DFT results

With EV93, we obtain for monoclinic Sr₄As₂ClBr (space group P2/m, monoclinic) a theoretical band gap of 1.77 eV.
Calculations on body-centered cubic metallic rhodium with r2SCAN yield a density of states within about 0.2 eV of the Fermi level of 1.501 states/eV per atom, a mean Fermi velocity of 4.350 10⁵ m/s, a spin polarisation near the Fermi level of -35.92 %, a largest spin moment on one atom of 0.780 μB and an energy relative to the fcc structure of 328.6 meV/atom.
With r2SCAN, we obtain for Pd3MgO6 (space group Cmmm) (remark: doubtful) a hole mass (harmonic mean over directions) of 1.477 m_e.
With optB88-vdW, we obtain for tetragonal Ta₂PdAu₃ (space group P4mm, tetragonal) a density of states within about 0.2 eV of the Fermi level of 0.662 states/eV per atom.
Calculations on InAlPBi (space group P-4m2) with r2SCAN yield a bulk modulus of 55 GPa.
Calculations on Ti3Au (space group P4/mmm) (on the lattice of Ti3Cu) with rMS-RPBEl yield a theoretical band gap of 0.00 eV. Experiment gives unstrained Ti3Au (A15, Pm-3n) a band gap of 0 eV (a metal, no gap).
Calculations on monoclinic CdMgSSe (space group Pm, monoclinic) with PBEsol yield a static permittivity of 8.4.
Calculations on trigonal LiSrCuF₆ (space group P312, trigonal) with PBEsol (remark: without LO-TO splitting) yield a top optical phonon of 496 cm-1.
With MS0, we obtain for orthorhombic NbTaV (space group Imma, orthorhombic) a density of states within about 0.2 eV of the Fermi level of 1.104 states/eV per atom.
With PBEsol, we obtain for TiAl2 (space group Cmmm) a theoretical band gap of 0.00 eV.
With r2SCAN, we obtain for monoclinic Na₂CaHfTe₄ (space group P2/m, monoclinic) (under an applied pressure of 6 GPa) a volume of 26.6 Å³/atom.
With HSE06, we obtain for Ni2HfGe2 (space group I4/mmm) a volume of 14.5 Å³/atom.